## initially clean Ge(100)-p(2×2) with buckled dimers after adsorption of 4.7 Br atoms per nm², removal of one surface atom as GeBr4(g), cell area 1.28 nm²
rev-vdW-DF2//r2SCAN+rVV10 results
remark: not checked against measurements; an upper bound
removal energy at the easiest site found, with any ligands taken from the surface: 3.96 eV

## amorphous Ga-Zn-O with Ga:Zn = 1:1, Ga atom (with a share of the trapped electrons; neighbours O at 1.84, 1.85 and 1.98 Å; nearest metal Ga at 2.51 Å; 1.45 Å from the defect) at an O vacancy (charge 0; the missing O was bonded to 2 Ga and 2 Zn; nearest metals Ga at 1.4 Å, Ga at 1.6 Å, Zn at 2.3 Å, Zn at 2.8 Å and Zn at 2.9 Å)
DFT (r2SCAN) results
remark: not checked against measurements; a learned potential made the glass; with the core hole its sign may differ
initial-state Ga 1s binding energy relative to the average for gallium in the defect-free film: 0.32 eV
Ga 1s binding energy shift in the initial-state approximation, relative to the same atom without the defect: 0.25 eV

## amorphous In-Ga-Zn oxide (In:Ga:Zn = 1:2:1), O atom (of those within 4 Å) whose 1s level changes most at an O vacancy holding one H (charge +1)
HSE06 ΔSCF on r2SCAN geometries results
remark: not checked against measurements; a learned potential made the glass; some sites include a lasting rearrangement of the glass
O 1s binding energy shift scatter (1σ, 12 sites): 0.36 eV

## gas-phase reaction Zn(OMe)2 → ZnH(OMe) + HCHO
transition-state theory on ωB97M(2)//PBE0-D3(BJ) results
remark: not checked against measurements
decadic logarithm of k∞ in s⁻¹ at a temperature of 200 °C: -5.0
decadic logarithm of k∞ in s⁻¹ at a temperature of 300 °C: -1.8
decadic logarithm of k∞ in s⁻¹ at a temperature of 400 °C: 0.4

## hydroxylated α-Al2O3(0001) (15.3 bridging OH/nm²), surface Al atom (bonded to 5 O, and to F of the adsorbate; 1.3 Å below the adsorbate-free surface's top heavy atom) beside reacted PF5 (split into F4HOP (with OH from the slab, with no bond to the surface) and F (on Al)), θ = 0.73 nm⁻²
r2SCAN ΔSCF on r2SCAN+rVV10 geometries results
remark: its lab check passed, but had no case like this; its calibration, in a metal, may not carry over; other products may be lower
Al 2p3/2 XPS peak position on a binding-energy scale zeroed at the adsorbate-free surface's vacuum level and calibrated with one measured line: 78.05 eV

## Rh(CH2CHCH2)3 + Si2H6 → RhH(CH2CHCH2)2 + CH2CHCH2SiH2SiH3 (gas-phase ligand exchange)
ωB97M-V//ωB97X-D3(BJ) results
Eckart-barrier tunneling enhancement factor at the highest saddle point at 100 °C: 1
Eckart-barrier tunneling enhancement factor at the highest saddle point at 200 °C: 1
Eckart-barrier tunneling enhancement factor at the highest saddle point at 300 °C: 1
Eckart-barrier tunneling enhancement factor at the highest saddle point at 400 °C: 1

## WSi2 in I4/mmm, tetragonal, C11b lattice, shear plane (110), shear direction [1-11], 4 GPa isotropic pressure maintained, all other σij relaxed, σ and ε taken from the pressurized state
DFT (PBEsol) results
true shear stress τ at γ = 21%: 29.4 GPa
true shear stress τ at γ = 24.5%: 30.1 GPa
true shear stress τ at γ = 28%: 29.2 GPa

## Si(111) capped by a monolayer of H, one on each topmost Si, etch step I(g) → I (on the site's own Ge), with the surface's Ge-I parted (the first reaction of I• near the Ge-Si back bond of (*Si)GeI3), cell area 1.15 nm²
transition-state theory on HSE06-D3(BJ)//r2SCAN+rVV10 with a CCSD(T) cluster correction results
remark: this method missed its lab check on barriers; a barrierless path may exist; another bond may react more easily; its electronic state is in doubt; semilocal DFT tends to lower or remove radicals' barriers; without the halogen atom's spin-orbit coupling
log10 of the rate per empty site in s⁻¹ for gas-phase reactant at 1 Torr crossing the barrier at 25 °C: -11.5
log10 of the rate per empty site in s⁻¹ for gas-phase reactant at 1 Torr crossing the barrier at 250 °C: -4.8
log10 of the rate per empty site in s⁻¹ for gas-phase reactant at 1 Torr crossing the barrier at 600 °C: -1.3

## β-Si3N4 (0001) with surface densities of 6.0 nm⁻² for NH2 and 6.0 nm⁻² for NH, O atom (in CH3O3S, which has no bond to the surface; bonded to S; accepting an H bond from N; one of 3 alike) of reacted MeSO3H (split into CH3O3S (with no bond to the surface) and H (on N)), θ = 0.67 nm⁻²
r2SCAN+rVV10 results
remark: other products may be lower
O-S bond distance: 1.46 Å
H···acceptor distance of the hydrogen bond accepted from N: 1.98 Å
height above the topmost non-hydrogen atom of the adsorbate-free surface: 1.7 Å

## cubic BAs, Co substitutional on B (Co_B)
DFT (r2SCAN) results
unpaired-spin count for q = +1: 1
unpaired-spin count for q = 0: 2
Co site-projected magnetic moment inside the PAW augmentation sphere, defect charge +1: 0.96 μ_B
Co site-projected magnetic moment inside the PAW augmentation sphere, defect charge 0: 1.49 μ_B

## H diffusion into the Si-terminated C54-TiSi2(111) surface, axes a < b < c, 1.5 H atoms/nm², from its most stable site up to 2.15 Å deep to that 2.15 to 4.3 Å deep, no tunneling
RPBE + harmonic transition-state theory on rescaled rev-vdW-DF2 geometries and vibrations results
remark: not checked against measurements; the clean surface is partly reconstructed
log₁₀ rate constant (s⁻¹) at 200 °C: 8.5
log₁₀ rate constant (s⁻¹) at 300 °C: 9.4
log₁₀ rate constant (s⁻¹) at 400 °C: 10.0

## gas-phase reaction WF6 + SiH3NHSiH3 → W(N(SiH3)2)F5 + HF, second reactant: a molecular model of an imide bridge; surface modeled: silicon nitride
ωB97X-D3(BJ) results
activation entropy at 298 K and 1 bar relative to the separated reactants on the singlet surface: -192.3 J/(mol K)
zero-point energy correction to the activation enthalpy from separated reactants (singlet pathway): 2.8 kJ mol⁻¹

## monoclinic (P21/c) HfO2 with Y on 6.25% of the cation sites and compensating vacancies on 1.56% of the O sites, stress-free, one quasi-random Hf30Y2O63 cell
r2SCAN+rVV10 results
mean Y charge state from Bader partitioning, positive for electron loss: 2.23 e
mean Hf charge state from Bader partitioning, positive for electron loss: 2.72 e
mean O charge state from Bader partitioning, positive for electron loss: -1.37 e

## a free-standing (001) film of 4 cation layers cut from polar orthorhombic (Pca21) ZrO2, polar axis c, with 1 × (F⁻ added on the positive face and O replaced by F on the negative face) per 27 Å² cell
r2SCAN+rVV10 results
remark: not checked against measurements
interlayer spacing between cation layers 1 and 2 (numbered from the positively polarized surface): 2.403 Å
interlayer spacing between cation layers 2 and 3 (numbered from the positively polarized surface): 2.539 Å
interlayer spacing between cation layers 3 and 4 (numbered from the positively polarized surface): 2.503 Å

## Ruddlesden-Popper-type Sr5Ti4O13, (001) film at +0.5% biaxial strain, space group Ccc2
r2SCAN+rVV10 results
remark: not checked against measurements; its symmetry isn't settled
fractional contribution of oxygen to the valence band edge: 0.99
normalized projection of the CBM onto Ti atoms: 0.95

## single Cu atom adsorbed on a pseudomorphic Nb bilayer on Ta(110)
transition-state theory on r2SCAN+rVV10 results
remark: not checked against measurements; the added element's arrangement is assumed
hop frequency per pathway in the easiest direction at 25 °C: 4.2e+07 s⁻¹
hop frequency per pathway in the easiest direction at 100 °C: 3.2e+08 s⁻¹
hop frequency per pathway in the easiest direction at 250 °C: 3.3e+09 s⁻¹
hop frequency per pathway in the easiest direction at 400 °C: 1.2e+10 s⁻¹

## InGaZnO4 in P2/m, Pt on Ga's site, with its cations ordered, net spin 0 μB at charge +1 and 1 μB at charge 0
DD-r2SCAN results
remark: a lower electronic state was found; such values missed their lab check
Franck–Condon relaxation energy in charge state +1 after a vertical transition from charge state 0: 1.17 eV
mean number of phonons emitted (Huang–Rhys factor) on relaxing in charge state +1 from the charge 0 geometry: 25
effective phonon frequency ħΩ for charge state +1 in the +1/0 configuration coordinate diagram: 43 meV
Franck–Condon relaxation energy in charge state 0 after a vertical transition from charge state +1: 1.19 eV
mean number of phonons emitted (Huang–Rhys factor) on relaxing in charge state 0 from the charge +1 geometry: 29
effective phonon frequency ħΩ for charge state 0 in the +1/0 configuration coordinate diagram: 36 meV

## lone Nb atom on a substrate-free pristine 1H-WSe2 single layer
RPBE on r2SCAN+rVV10 geometries results
remark: not checked against measurements; a trap on the path costs more to leave; assumes that the spin changes freely
out-of-plane migration barrier through the layer from the landing site: 0.75 eV

## amorphous Ta2O5 with 4.7 OH per nm², reaction [C2H3O2]H* + Hf(NMe2)4 → [C2H3O2]Hf(NMe2)3* + HNMe2 (Hf(NMe2)4 = tetrakis(dimethylamido)hafnium) at a full inhibitor layer of acetic acid (bound by AcOH + OH* → C2H3O2* + H2O; 3.9 per nm²), less one molecule per cell,, 1.27 nm² cell, gas at 10 Pa
transition-state theory on rev-vdW-DF2//r2SCAN+rVV10 results
remark: not checked against measurements; one patch of a glass that a learned potential made; the slab has a lower form; with estimated vibrations
lg(r_net / s⁻¹) per site, competing pathways excluded, T = 150 °C: 1.9
lg(r_net / s⁻¹) per site, competing pathways excluded, T = 250 °C: 0.3
lg(r_net / s⁻¹) per site, competing pathways excluded, T = 350 °C: -0.9

## TiO2 in the rutile structure, (100) film strained 25% of the way to the lattice of IrO2, space group P42/mnm, the ideal rutile cell's axes, single domain at 0 K and fixed strain
DFT (LDA) results
remark: the same calculation in r2SCAN+rVV10 missed its lab check; functionals disagree on whether it's polar; undoped rutile TiO2 comes out much too soft
mean static dielectric constant ε0: 670
zero-frequency dielectric constant for E ⊥ film plane: 290
static dielectric constant along a: 290
static dielectric constant along b: 292
static dielectric constant along c: 1420

## filled skutterudite Fe4LaP12, r2SCAN-relaxed structure
r2SCAN + spin-orbit coupling + Boltzmann transport with a constant mean free path results
remark: not checked against measurements
orbital MR (B ⊥ I, Bλ = 100 T nm, three-axis average): 0.81 %
orbital MR (B ⊥ I, Bλ = 1000 T nm, three-axis average): 29 %
longitudinal orbital MR (three-axis average, field × mean free path = 100 T nm): 0.50 %
longitudinal orbital MR (three-axis average, field × mean free path = 1000 T nm): 13 %

## reaction Rh(acac)(CO)2(g) + 2 SiH2Cl2(g) → RhSi(s) + CH3CCH(g) + SiCl2(g) + CH2CO(g) + 2 CO(g) + 1/2 H2(g) + 2 HCl(g) + H2O(g), acac: acetylacetonate
r2SCAN+rVV10//rev-vdW-DF2 results
remark: this method missed its lab check, putting depositions too far uphill
ZPE-uncorrected reaction energy (electronic energies only): 6.30 eV
Gibbs free energy of reaction at 200 °C and 1 bar partial pressure of each gas: 2.05 eV
Gibbs free energy of reaction at 300 °C and 1 bar partial pressure of each gas: 1.24 eV
Gibbs free energy of reaction at 400 °C and 1 bar partial pressure of each gas: 0.44 eV

## tetragonal BaTiO3 in P4mm, N on O's site, on the 2c site with 2 Ti neighbours at a mean 1.99 Å
DFT (r2SCAN) results
remark: the perfect host is probably unstable at 0 K; this charge state isn't settled
Bader charge on N for defect charge state q = +3: -0.23 e

## gas-phase dissociation Hf(MeCp)2(OMe)⁺ → Hf(MeCp)2 + OCH3⁺ (rearranged)
ωB97M-V//ωB97X-D3(BJ) results
remark: not checked against measurements; a ground state's spin is unsure
0 K dissociation energy: 7.05 eV